formula	space group	system	method	average DOS within approximately ±0.4 eV of the Fermi level [states/eV per atom]
Zr3SSe4Te	#156	S-site I, 1 in 4	r2SCAN+rVV10	0.246